According to WC, MnFe2Ni4Ga (space group Amm2) (remark: doubtful: it includes the strain energy of another functional's geometry) has a mixing energy relative to MnFe<sub>6</sub>Ga and MnNi<sub>6</sub>Ga in the P-6m2 structure of 52.17 meV/atom. According to PBEsol, MnFe<sub>4</sub>Ni<sub>2</sub>Ga (space group Amm2, #38) (remark: doubtful) has a mixing energy relative to MnFe<sub>6</sub>Ga and MnNi<sub>6</sub>Ga in the P-6m2 structure of 4.492 meV/atom, a Poisson's ratio (Voigt–Reuss–Hill average) of 0.302, a polycrystalline P-wave velocity of 5.859 km s⁻¹, a shear sound speed (polycrystalline) of 3.119 km s⁻¹ and a Debye temperature from elastic constants of 466.3 K.